Computed values

c-BN, C substitutional on B adjacent to a S substitutional on N, charge +1, spin 1/2, about C3v symmetry, nucleus: C with 3 N at 1.46 Å and 1 S at 1.99 Å, part of the defect and with the most spin by PBEsol on HSE06 geometries -> A_iso(¹³C) 63.8 MHz, ¹³C anisotropic hyperfine parameter b (A∥ = a + 2b) 55.0 MHz, site spin magnetisation (Voronoi-cell integration) 0.409 electrons
B diffusion within the Σ5 symmetric tilt grain boundary with (210) boundary plane and [001] tilt axis in fcc Rh by PBEsol (remark: the same calculation in r2SCAN missed its lab check) -> substitutional B energy relative to the most stable B site there 1.02 eV, energy of the B interstitial relative to the lowest-energy B configuration there 0.00 eV
S-doped BAs (F-43m, 3.12% of As sites substituted, 1.1×10²¹ cm⁻³), host at its undoped r2SCAN lattice constants, with an ordered array of neutral impurities by r2SCAN (remark: not checked against measurements) -> spin–orbit coupling (SOC) contribution to the Fermi level position above the conduction band bottom for rigid-band filling of the pure host to the same electron density 0.000 eV
6-atom rhodium nucleus on the clean IrO2(110) surface, most stable structure located, not reacted with the substrate by RPBE (remark: the same calculation in r2SCAN+rVV10 missed its lab check; the program warned about an electronic state; the thin slab distorts) -> per-atom dissociation energy of the supported cluster into isolated adatoms 0.79 eV, E_detach (one atom to an isolated adatom) 0.44 eV, ΔE per atom relative to bulk metal 1.03 eV, average binding energy per atom of the supported cluster, free-atom reference (positive = bound) 3.95 eV, energy required to break up into separate 4- and 2-atom clusters on the surface 0.80 eV, energy required to break up into separate 3- and 3-atom clusters on the surface 2.00 eV
polar o-HfO2 co-doped on the cation sublattice with Sc (6.25%) and W (3.12%), zero stress, single Hf29Sc2WO64 SQS, homogeneous polarization switching via the tetragonal phase by r²SCAN+rVV10 -> mean anion displacement relative to the cations 0.569 angstrom, anion effective charge Z_eff averaged over its displacement -1.95 e
reaction Ni(Me-amd)* + H* → Ni* + HMe-amd* on Al-terminated NiAl(100), HMe-amd: N,N'-dimethylacetamidine, Me-amd: N,N'-dimethylacetamidinate by rev-vdW-DF2 (remark: this method puts whole depositions too far uphill) -> reaction energy relative to isolated adsorbed species, without coadsorbate interactions 0.07 eV
K_Ta in a-Ta50N32O18, average over sites by r2SCAN (remark: a learned potential made the glass) -> QB(K) 0.62 e, volume of the Bader basin of K 12.8 Å3, K magnetic moment 0 Bohr magnetons, shortest interatomic distance from K 2.36 angstrom
Sb substituting for Si close to the interface of SiO2 with the polar 4H-SiC surfaces, 1.3 Å from the SiO2/4H-SiC(000-1) interface (C face, interface 2), on the SiC side, site bonded to 4 C by HSE06 (remark: one site in one model; a metastable level; includes a wider rearrangement of the stack; not converged with the cell's size; this method missed its lab check; includes rebonding) -> Franck–Condon level for 0 → -1 above the valence band top of 4H-SiC 3.70 eV, reorganization energy in the final charge state, q = 0 → -1 2.85 eV, total mass-weighted displacement, 0/-1 8.5 amu^½ Å
a bilayer of HfSSe (S-Hf-Se from the bottom) on HfS2 in AbC AbC stacking, sites lettered from the bottom, anions in capitals, strained to a common lattice by optB86b-vdW (remark: not checked against measurements) -> ΔV (top vacuum − bottom vacuum) 6.8 mV, interlayer C-mode frequency (rigid-layer approximation) 16.1 cm⁻¹, rigid-layer LBM frequency 31.2 cm⁻¹
amorphous-phase InGaZnO4, reaction Ga-O + CH3OH → Ga-OCH3 + H-O of one molecule with one Ga-O bond, single site picked for low TS energy, d(Ga–O) = 1.91 Å, attacked Ga coordination 5 O, leaving O coordination 2 Ga + 1 In, angles to the bond at that O = 104°, 105° by rev-vdW-DF2 on r²SCAN+rVV10 geometries (remark: not checked against measurements; a learned potential made the glass; other bonds change too; the search is unsure in glasses with a metal) -> relative energy ΔE of the reactant complex (free gas + empty glass = 0) 0.78 eV
Ga2O3 with an amorphous structure, Ga atom (bonded to 5 O at 1.90 to 2.02 Å), defect-free, melt-quenched sample 6 by LAK on r²SCAN geometries (remark: such values missed their lab check; a learned potential made the glass; the sign means little, as η is near 1) -> ⁷¹Ga C_Q -18.6 MHz
amorphous In-Ga oxide (In:Ga = 1:5), H atom (neighbours Ga at 1.57 Å (which has 4 O); nearest O at 2.43 and 2.43 Å) at interstitial H (charge -1; as H on metal; nearest metals Ga at 1.6 Å, Ga at 2.3 Å, Ga at 2.4 Å, Ga at 2.8 Å and Ga at 3.0 Å) by LAK on r²SCAN geometries (remark: such values missed their lab check, which had only other elements; a learned potential made the glass; usually not the lowest form at this charge) -> C_Q (e²qQ/h) of ²H 0.070 MHz, asymmetry parameter of the nuclear quadrupole interaction 0.31
gallium arsenide (GaAs), O substitutional on As adjacent to an As vacancy, total spin moment of 1 μB in the -1 charge state and 0 μB in the -2 charge state, with a metastable structure in the -1 charge state by DD-r²SCAN (remark: one charge is never the lowest (negative U); the same atoms are lower as another defect; one vibration describes it poorly; such values missed their lab check) -> Huang–Rhys factor in charge state -1, starting from the geometry of charge state -2 44, effective phonon energy ħΩ in charge state -1, along the -1/-2 configuration coordinate 8 meV, Huang–Rhys factor in charge state -2, starting from the geometry of charge state -1 40, effective phonon energy ħΩ in charge state -2, along the -1/-2 configuration coordinate 14 meV, photoluminescence linewidth at 0 K for recombination of a valence-band hole with the defect in charge state -2 0.11 eV
β-Si3N4(0001) with 6.0 NH2/nm² and 6.0 NH/nm², band of the antisymmetric C-H stretch of CH2 bonded to two C (mixed with the antisymmetric C-H stretch of CH3 bonded to C; one mode per cell) at the reacting site after the step N-H* + Si(nPr)(OMe)3 → N-Si(nPr)(OMe)2* + MeOH, cell covering 1.5 square nanometres by r²SCAN+rVV10 (remark: not checked against measurements; the product may have lower forms) -> integrated IR absorption intensity per cell, polarised along the surface normal 2.6 km/mol
missing O atom with added N near the SiO2/Si(001) interface (model 3), at a depth of 0.3 Å in the Si from interface 1 by HISS (remark: one site in one model; a metastable level in HSE06; includes a wider rearrangement of the stack; its depth differs with its charge; the same calculation in HSE06 missed its lab check) -> Et − Ev (+1/0), Si 0.99 eV
N2O* → N2* + O* on Ru(0001) precovered with 1.3 dmbd nm⁻², 1.59 nm² cell, dmbd: 2,3-dimethylbutadiene by rev-vdW-DF2 -> nitrogen-oxygen distance in the activated complex (bond being broken) 1.68 angstrom, abs(ν_imag) at the TS, rigid slab 434 cm⁻¹, q_ads(TS), net Bader charge -1.29 e, ZPVE correction to the forward barrier height -0.04 eV
otherwise H-covered Ge(001)-2×1, reaction Si3H8(g) → SiH(SiH3)2* + H* (dissociative adsorption; SiH(SiH3)2 goes to the Ge atom and H to the Sn atom) at the two atoms of one dimer (bare Ge and bare Sn), 2.56 nm² cell by r²SCAN+rVV10 -> TS distance between the Si and Ge atoms that become bonded 2.73 angstrom, TS distance between the H and Sn atoms that become bonded 2.26 angstrom, d(Si–H) at the TS (bond cleaved) 1.60 angstrom, lower limit of the transition-state imaginary frequency 155 cm⁻¹
a shorted capacitor of polar (Pca21) Hf0.5Zr0.5O2 (001) between Al(111) electrodes, 8 cation planes thick, ordered alloy, fcc Al strained to fit the film, abrupt single-domain model, polarization counted from cubic fluorite by self-consistent HSE06 on r²SCAN+rVV10 geometries (remark: not checked against measurements; the electrode is strained by up to 6.9%; a hybrid is unreliable in the metal) -> electric field across the film thickness (negative when opposing the polarisation) 1.0 MV/cm
bare Pt(111), C atom (bonded to O and 2 C, and to Pt of the surface; C-O 1.36 Å, C-C 1.49 to 1.53 Å, C-surface Pt 2.11 Å) of intact adsorbed hexafluoroacetylacetone (enol), coverage 0.94 per nm² by PBEsol ΔSCF on r²SCAN+rVV10 geometries (remark: not checked against measurements) -> core-level C 1s binding-energy shift (relative to C bonded to O and 2 C in gaseous Hhfac, 1.23, 1.43 and 1.54 Å from its heavy neighbours, after adding the adsorbate-free surface's work function) -2.88 eV
lithium fluoride (LiF) (Fm-3m), (211) surface, relaxed 1×1 slab, Li–F-terminated on both sides, thickness 15.5 Å, interlayer spacing 0.81 Å at the cleavage plane by r2SCAN (remark: the clean faces are a reconstruction, which may need heat to form; on a k-mesh that may miss the band edges) -> calculated band gap Eg of the slab (surface states included) 6.16 eV
(0001)-oriented wurtzite Al0.67Sc0.33N between shorted (111)-oriented platinum electrodes, 8 cation planes thick, ordered alloy with zigzag chains of the rarer cation, fcc Pt strained to fit the film, abrupt single-domain model, with 1 N removed and 1 O added for each outermost cation at its top interface, polarized toward the top interface by TASK on r²SCAN+rVV10 geometries (remark: not checked against measurements; a band edge is near the Fermi level in r2SCAN+rVV10, so carriers may spill into the film) -> electric field across the film thickness (negative when opposing the polarisation) -10.9 MV/cm
hafnium oxide (HfO2) (Pca2_1), Sr substitutional on Hf, N↑ − N↓ equivalent to 1 μB at q = -1 and 0 μB at q = -2 by HISS (remark: one charge is never the lowest (negative U); such values missed their lab check) -> reorganization energy in charge state -1, from the optimized geometry of charge state -2 1.43 eV, Huang–Rhys factor in charge state -1, starting from the geometry of charge state -2 40, effective phonon energy ħΩ in charge state -1, along the -1/-2 configuration coordinate 31 meV, reorganization energy in charge state -2, from the optimized geometry of charge state -1 1.75 eV, Huang–Rhys factor in charge state -2, starting from the geometry of charge state -1 49, effective phonon energy ħΩ in charge state -2, along the -1/-2 configuration coordinate 32 meV
baddeleyite (ZrO2), Al substitutional on Zr adjacent to a Hf substitutional on Zr, charge -1, atom: Hf with 7 O at 2.04 to 2.25 Å, part of the defect by PBEsol ΔSCF on r²SCAN geometries (remark: such values missed their lab check, which had only other elements; the frozen core may make Hf's shifts 10 to 20% too large) -> Hf 4f core-level shift with respect to Hf_Zr in the 0 charge state -0.24 eV
amorphous In-Ga-Zn oxide (In:Ga:Zn = 3:2:1), In atom (bonded to 5 O; to 6 O without the defect; 3.79 Å from the defect) at an O vacancy holding two H (charge 0; as two H on metals; the missing O was bonded to 2 In and 2 Ga; nearest metals Ga at 1.6 Å, Ga at 1.9 Å, In at 2.9 Å, In at 3.4 Å and In at 3.5 Å) by r2SCAN (remark: such values missed their lab check, which had only other elements; a learned potential made the glass; includes a lasting rearrangement of the glass) -> C_Q (e²qQ/h) of ¹¹⁵In 256 MHz, asymmetry parameter of the nuclear quadrupole interaction 0.73